compound & space group & functional & valence spin splitting [meV] & valence spin splitting coefficient α [eV Å] & conduction spin splitting [meV] & conduction spin splitting coefficient α [eV Å] \\
\hline
triclinic LiTiO(PO$_4$) & No. 2 & r2SCAN + spin-orbit coupling & 0.00 & 0.00 & 0.00 & 0.00 \\
BaMg3(P2O7)2 & P21/c & r2SCAN + spin-orbit coupling & 0.00 & 0.00 & 0.00 & 0.00 \\
Ba2PH & P21/c & r2SCAN + spin-orbit coupling & 0.00 & 0.00 & 0.00 & 0.00 \\
triclinic C$_{18}$H$_{26}$N$_4$O$_{10}$S$_2$ & No. 2 & r2SCAN + spin-orbit coupling & 0.00 & 0.00 & 0.00 & 0.00 \\